{"formula": "c-silicon", "case": "Si-Sn pair (Si_i–Sn_Si), net spin 0 μB at charge +2 and 1 μB at charge +1", "xc": "r²SCAN", "remark": "one charge is never the lowest (negative U)", "mass-weighted displacement ΔQ between charge states +2 and +1 [amu^½ Å]": 2.48, "maximum atomic displacement between charge states +2 and +1 [angstrom]": 0.40}
{"formula": "low-density a-InGaZnO4 (ρ = 5.24 g/cm³)", "case": "O atom (bonded to 1 In, 1 Ga and 2 Zn at 1.88 to 2.29 Å), defect-free, quenched sample 8", "xc": "r2SCAN with semicore states", "remark": "such values missed their lab check; a learned potential made the glass; the sign means little, as η is near 1", "C_Q(¹⁷O) [MHz]": -1.72}
{"formula": "amorphous In-Ga-Zn oxide (In:Ga:Zn = 3:1:1)", "case": "Zn atom (neighbours O at 1.91, 1.92, 1.98 and 2.07 Å; nearest metal Zn at 2.98 Å), defect-free, quenched sample 1", "xc": "r2SCAN ΔSCF", "remark": "not checked against measurements; a learned potential made the glass", "Zn 2p core-level binding energy shift relative to the Zn average in the defect-free film [eV]": -0.15}
{"formula": "amorphous HfO2 film surface with an areal OH density of 6.7/nm²", "case": "reaction O-H* + Ru(cymene)(chd) → O-Ru(chd)(cymene·H)* (Ru(cymene)(chd) = (1,3-cyclohexadiene)(p-cymene)ruthenium), 1.19 nm² cell", "xc": "HSE06-D3(BJ)//r2SCAN+rVV10", "remark": "r2SCAN+rVV10 missed its lab check on barriers; a lower path may exist; one patch of a glass that a learned potential made", "transition-state energy relative to the adsorbed state [eV]": 1.97, "apparent barrier (transition state vs. separated reactants) [eV]": 0.20}
{"formula": "gas-phase dissociative electron attachment e⁻ + ZnMe(CH2SiMe3) → Zn(CH2SiMe3) + CH3⁻", "xc": "PBE0-D3(BJ)//ωB97X-D3(BJ)", "remark": "not checked against measurements", "0 K thermochemical threshold energy [eV]": 3.11}
{"formula": "surface reaction CH3C(C)CH3(ads) → CH3C(C)CH2(ads) + H(ads) on the Mo/N-terminated (001) plane of β-Mo2N", "xc": "RPBE//rev-vdW-DF2", "remark": "not checked against measurements", "reaction energy for separately adsorbed reactants and products [eV]": 0.19}
{"formula": "an isolated pair of neutral Na and Ca atoms", "case": "lowest electronic state found, relative to the separate atoms", "xc": "scalar-relativistic Hartree-Fock", "remark": "not checked against measurements", "interaction energy at a separation of 1.5 Å [eV]": 12.18, "interaction energy at a separation of 1.6 Å [eV]": 9.128, "interaction energy at a separation of 1.8 Å [eV]": 5.556, "interaction energy at a separation of 2 Å [eV]": 3.699, "interaction energy at a separation of 2.2 Å [eV]": 2.597, "interaction energy at a separation of 2.4 Å [eV]": 1.825}
{"formula": "a rearranged form of amorphous Si3N4 with NH2 and NH, after replacing 2.6 NH2 per nm² by Cl", "case": "1.16 nm² cell", "xc": "rev-vdW-DF2//r2SCAN+rVV10", "remark": "one patch of a glass that a learned potential made", "vacuum-level shift ΔE_vac from the unmodified surface, with the slab-interior potential as reference [eV]": 0.86}
{"formula": "CHCOH adsorbed on Ru(10-15)", "xc": "detailed balance with unit sticking on RPBE//rev-vdW-DF2", "remark": "the same calculation in rev-vdW-DF2 missed its lab check on binding energies", "common logarithm of the desorption rate coefficient k_des in s⁻¹ at 200 °C": -12.4, "common logarithm of the desorption rate coefficient k_des in s⁻¹ at 300 °C": -7.1, "common logarithm of the desorption rate coefficient k_des in s⁻¹ at 400 °C": -3.4}
{"formula": "the bcc W(110) / 1 atomic plane of bcc Mo(110) / bcc W(110) junction", "case": "listed from the bottom up, strained by up to 0.4%, close-packed rows parallel", "xc": "r²SCAN", "remark": "an idealized interface", "net Bader charge of the lower W normalized to interface area [e/nm²]": -0.8, "electrons lost per unit area by the Mo (Bader analysis, negative if gained) [e/nm²]": 1.6, "upper tungsten net Bader charge per unit area [e/nm²]": -0.8}
{"formula": "Rh2Si", "sg": "Pnma", "case": "(101) surface, outer planes as cut: Si/Si/Rh/Rh at depths of 0.0/1.0/1.3/1.5 Å, axes: 5.5 × 3.9 × 7.4 Å", "xc": "optB88-vdW//rev-vdW-DF2", "remark": "not checked against measurements", "surface formation energy (at mid-range chemical potentials) [J/m^2]": 2.13}
{"formula": "filled β-Mn-type Mo3Pt2N", "case": "r2SCAN structure", "xc": "r²SCAN", "average carrier speed at the Fermi level [×10⁵ m/s]": 2.25}
{"formula": "amorphous silicon oxycarbide with 9% C and without H, containing one interstitial Al atom", "case": "mean over cells' lowest sites", "xc": "r²SCAN", "remark": "not checked against measurements; the glass is a bond-switching model", "(+/3+) defect level above the top of the valence band [eV]": 1.36, "(0/+) defect level above the top of the valence band [eV]": 2.81}
{"formula": "methylated a-SiO2 slab modeling SiOCH, bearing 2.8 Si-CH3 groups and 1.4 OH groups per nm²", "case": "bis(ethylcyclopentadienyl)ruthenium adsorbed on a full inhibitor layer of butyl(dimethylamino)dimethylsilane (bound by SiMe2(nBu)(NMe2) + H* → SiC6H15* + C2H7N; 0.7 per nm²), 1.45 nm² cell", "xc": "transition-state theory on rev-vdW-DF2//r2SCAN+rVV10", "remark": "not checked against measurements; one patch of a glass that a learned potential made; the slab may have a lower form; with estimated vibrations", "log10 of the molecular desorption rate constant in s⁻¹ at 150 °C": 12.0}
{"formula": "pristine Mo(110) compared to a-SiO2 with a surface OH density of 4.1 per nm²", "case": "initial uptake of MoO2Cl2 after the inhibitor hexamethyldisilazane (100 Pa; a layer with a one-molecule gap in each cell wherever it stays), precursor at 10 Pa", "xc": "transition-state theory on r2SCAN+rVV10 (no better than guessing on published processes)", "remark": "this method missed its lab check on sticking probabilities; first steps on ideal surfaces, not a film's selectivity; one patch of a glass that a learned potential made; the reference surface relaxed to a lower form; the slab has a lower form; this approach missed its lab check on selectivity", "decadic logarithm of the uptake rate ratio r(Mo(110))/r(SiO2) at 250 °C": 6.3}
{"formula": "gaseous Pd(OAc)", "case": "name: (acetato)palladium", "xc": "r2SCAN-D4//ωB97X-D3(BJ)", "remark": "not checked against measurements", "adiabatic ionization energy [eV]": 8.34, "adiabatic EA with rearrangement of the anion [eV]": 1.28, "E(neutral) − E(anion) at the rearranged anion geometry [eV]": 2.25}
{"formula": "interstitial H in amorphous In-Ga-Zn oxide (In:Ga:Zn = 5:1:3)", "case": "168-atom sample no. 6, Fermi level at the conduction band minimum, against ½H2", "xc": "DD-PBE0", "remark": "a learned potential made the glass; not checked against measurements", "formation energy at the most stable site in charge state +1 [eV]": -1.08, "minimum formation energy across sites in the -1 charge state, excluding non-hydride configurations at -1 [eV]": 0.72, "energy of formation at the most favourable site as a hydroxyl group with two neighbouring trapped electrons (charge -1) [eV]": 0.01}
{"formula": "an isolated pair of neutral F and Lu atoms", "case": "lowest electronic state found, head-on collision, by centre-of-mass energy", "xc": "scalar-relativistic MP2", "remark": "not checked against measurements", "distance of closest approach at 1000 eV [angstrom]": 0.4876, "distance of closest approach at 3000 eV [angstrom]": 0.3339}
{"formula": "zircon-type hafnium silicate", "case": "O-site N (N_O), in its lowest form at each charge", "xc": "HSE06", "remark": "the supercell may bias an open shell's anisotropy; not checked against measurements", "rate of change of formation energy with (001) in-plane biaxial tensile strain at charge 0 [meV/%]": -44, "strain sensitivity of the defect formation energy under [100] uniaxial tensile stress, signed minimum over orientations (q = 0) [meV/%]": -45, "maximum ∂E_form/∂ε over orientations, uniaxial tension along [100] with lateral relaxation, charge state 0 [meV/%]": 3}
{"formula": "O-site N dopant in amorphous InGaZnO (In/Ga/Zn = 1/3/2)", "case": "mean over sites", "xc": "HSE06 (relaxed in HSE06)", "remark": "a learned potential made the glass; not checked against measurements, and a related check on crystals missed", "effective correlation energy U [eV]": 0.02}
{"formula": "bixbyite indium(III) oxide", "case": "H-Zn pair (H_i–Zn_In), charge 0, C1 symmetry, local vibrational mode: the highest of 3, mainly a stretch of O-H", "xc": "RPBE at r2SCAN's lattice", "remark": "rough, as the stretch pulls hard on its neighbours", "harmonic vibrational frequency [cm-1]": 2713}
{"formula": "HfZrO4", "sg": "Pc", "case": "interstitial O next to interstitial O, polar orthorhombic phase, Hf and Zr in alternate (001) planes, charge +1, spin 1/2, about C1 symmetry, nucleus: O with 1 O at 1.32 Å, 2 Hf at 2.15 to 2.20 Å and 1 Zr at 2.82 Å, part of the defect, 1.32 Å from the atom with the most spin", "xc": "r2SCAN on HSE06 geometries", "remark": "this charge is never the stable one; in a test radical the isotropic part was over 25% off the all-electron value", "isotropic ¹⁷O hyperfine constant A_iso [MHz]": -37.2, "electron–nuclear dipolar coupling constant T for ¹⁷O (A∥ = A_iso + 2T) [MHz]": -50.9}
{"formula": "gaseous TaF4(NHtBu)", "case": "name: (tert-butylamido)tetrafluorotantalum", "xc": "ωB97M-V//ωB97X-D3(BJ)", "N 2p character of the orbital vacated on vertical ionization [%]": 64, "C 2p character of the orbital vacated on vertical ionization [%]": 16, "Ta 5d character of the orbital vacated on vertical ionization [%]": 9, "F 2p character of the orbital vacated on vertical ionization [%]": 5, "root-mean-square (RMS) radius of the orbital from which the electron is removed in vertical ionization [angstrom]": 1.6}
{"formula": "Si3≡Si• dangling bond near the HfO2/Si(001) interface", "case": "0.7 Å into the Si from interface 2, the lower (001) face of Si against HfO2, total charge 0, reaction: Si• + H2O → Si-OH + H", "xc": "r²SCAN", "remark": "one path at one site in one model; the released atom ends up bonded, not free; an end point may not be fully relaxed; more than one step, with one saddle converged; not checked against measurements", "forward activation energy [eV]": 0.36}